1. RuRhAl2(110) [Fm-3m], 6.3 Å thin film: r2SCAN (remark: doubtful) density of states within about 0.2 eV of the Fermi energy 0.558 states/eV per atom
2. Zr (zirconium) [Fm-3m], (110) face, 4.7 Å thin film: PBEsol density of states within about 0.2 eV of the Fermi energy 1.565 states/eV per atom
3. Ti3Ta3Si4 [C2]: HISS density of states within about 0.4 eV of the Fermi energy 0.247 states/eV per atom
4. RbAmCO5 [P63/mmc]: rMS-RPBEl maximum local spin moment 4.372 μB